Computed values

## monoclinic BiSb3Te6 (Cm), neutral V_Sb (site 1 of 3), supercell size: 30 atoms
PBE+D3 results
remark: doubtful: the moment doesn't fit the electron count, so bands are partly filled on this k-mesh
M_tot per cell: 0.797 Bohr magnetons
maximum site-projected spin moment: 0.122 Bohr magnetons

## trigonal ordered GaAs0.5Sb0.5 (P3m1), neutral As_i, supercell size: 36 atoms
r2SCAN results
remark: doubtful: the moment doesn't fit the electron count, so bands are partly filled on this k-mesh
M_tot per cell: 0.542 Bohr magnetons
maximum site-projected spin moment: 0.093 Bohr magnetons